Calculated properties

According to r2SCAN on HSE06 geometries, a pair made of zirconium at the hafnium position and titanium at the hafnium position in ferroelectric orthorhombic HfO$_2$ (charge +1, spin 1/2, about C1 symmetry, nucleus: O with 1 Ti at 1.88 Å, 1 Hf at 2.22 Å and 1 Zr at 2.51 Å, 2.3 Å from the atom with the most spin) (remark: a lower, rearranged state exists; the electron may be partly the host's own; in a test radical the isotropic part was over 25% off the all-electron value) has an isotropic ¹⁷O hyperfine coupling a of -56.1 MHz and an axial ¹⁷O hyperfine coupling b (A∥ = a + 2b) of -53.8 MHz.

At the rev-vdW-DF2 level, POF$_3$ adsorbed on the Pt(111) surface shows a O-P bond length within the adsorbate of 1.46 Å and a P-F bond length within the adsorbate of 1.54 Å.

At the ωB97M-V//ωB97X-D3(BJ) level, the prereaction complex for gas-phase formation of WH(SH)(CO)$_5$ from W(CO)$_5$ and H$_2$S by oxidative addition (OA) (2S+1 = 1) (remark: not checked against measurements) shows an enthalpy at 298 K relative to the separated reactants of -108.4 kJ/mol.

According to HSE06 on r2SCAN geometries, 1.3×10²¹ cm⁻³ S-doped SiC (polytype 4H, P63mc, Si-site dopant fraction 2.78%) (periodic array of neutral dopants, hexagonal site beside 4 C, at the undoped r2SCAN lattice, site symmetry m, no SOC) (remark: not checked against measurements; another form is close in energy, and other methods may prefer it) has a calculated mean energy of the impurity band in the gap (above the valence band edge) of 1.25 eV, a calculated bottom of the impurity band in the gap (above the valence band edge) of 1.02 eV, a calculated top of the impurity band in the gap (above the valence band edge) of 1.43 eV, a filling of the impurity band in the gap of 100 %, a share on S of the impurity band in the gap of 23 % and a share on S's neighbors of the impurity band in the gap of 41 %.

At the r2SCAN level, an O atom (bonded to 3 Ga; 2.70 Å from the defect) at interstitial H (charge -1; as H on metal; nearest metals Ga at 1.5 Å, Zn at 2.0 Å, Ga at 3.0 Å, Ga at 3.3 Å and Ga at 3.3 Å) in amorphous Ga-Zn mixed oxide with a molar Ga-to-Zn ratio of 5:1 (remark: such values missed their lab check; a learned potential made the glass; usually not the lowest form at this charge; includes a lasting rearrangement of the glass) shows a quadrupole coupling C_Q of ¹⁷O of 6.54 MHz and a field-gradient asymmetry η of 0.24.

According to r2SCAN+rVV10, polar orthorhombic (Pca21) Hf0.5Zr0.5O2 with Be on 3.12% of the cation sites and compensating vacancies on 1.56% of the O sites (clamped to the polar phase's (001) plane at 0% biaxial strain, in its own lowest orientation, one quasi-random Zr16Hf15BeO63 cell) (remark: not checked against measurements) has an energy relative to the polar Pca21 film of 0.0 meV per formula unit.

According to PBEsol, a single SnTe sheet adopting the SnS crystal structure (at -4% biaxial strain, in a form that is relaxed from a start with the two planes slid opposite ways, and the metals close together between the chalcogens, on the polar form's lattice) (remark: not checked against measurements; it has no polar well) has an energy relative to the polar form of 115.90 meV per 4-atom cell.

According to HSE06, Ca on Mo's site in 3R-MoS2 (R3m) (remark: a further charge may be stable; a charge may not be stable) has a lowest stable charge of -3 e.